Calculated properties

According to r2SCAN molecular dynamics, the recoil ejection of N from the surface of clean AlN(10$\bar{1}$0) (one trajectory with 12.51 eV imparted along the outward normal to N lying 0.84 Å below the uppermost atom and held to the surface by 4 N-Al bonds, 0.93 nm² surface cell at 0 K) has an outward z-displacement of N at time 4.18 fs of 0.54 angstrom, an outward z-displacement of N at time 8.67 fs of 1.07 angstrom, an outward z-displacement of N at time 12.77 fs of 1.52 angstrom, an outward z-displacement of N at time 18.54 fs of 2.04 angstrom, an outward z-displacement of N at time 25.34 fs of 2.58 angstrom and an outward z-displacement of N at time 32.28 fs of 3.01 angstrom.